formula & space group & system & functional & result \\
\hline
orthorhombic HfTaNi₄Si₄ & Cmmm & at a pressure of 5 GPa & DFT-r2SCAN & density of states within about 0.2 eV of the Fermi level 0.513 states/eV per atom \\
rock-salt scandium monoselenide & - & (110) in-plane biaxial strain of +1.5% & optB88-vdW & density of states within about 0.2 eV of the Fermi level 0.671 states/eV per atom; mean Fermi velocity 5.967 10⁵ m/s; energy relative to the unstrained cell 3.998 meV/atom; mean in-plane stress, positive in tension 2.101 GPa \\
rhombohedral Sc₂Mn₃Ir & R-3m & - & DFT (LDA) & density of states within about 0.2 eV of the Fermi level 1.286 states/eV per atom; largest spin moment on one atom 0.002 μB \\
cubic MgTiNi₄ & F-43m & in the MgHfNi₄ lattice & vdW-DF-C09 & density of states within about 0.2 eV of the Fermi level 0.757 states/eV per atom \\